Calculated properties

Compound  Case  Functional  Remark  Net Bader charge on the adsorbate [e]  Work function change on adsorption [eV]  Highest harmonic wavenumber of the adsorbate [cm-1]
SiHCl₃/TaSi₂(10-12) (Si termination, CH₃O precoverage 7.9 nm⁻²)  simulation cell of 1.53 nm² in the surface plane  rev-vdW-DF2  the surface itself rearranges; the layer rearranges into a lower form than its reference; an adsorbed state may be short-lived; the layer has a lower arrangement that the search missed; the search may have missed a lower arrangement of the layer; may include a further rebuilding of the surface  -0.02  0.28  2195